First-principles data

gas-phase dissociation MoCp⁻ → Mo⁻ + Cp by ωB97M-V//ωB97X-D3(BJ) (remark: not checked against measurements) → fragmentation energy at 0 K 2.70 eV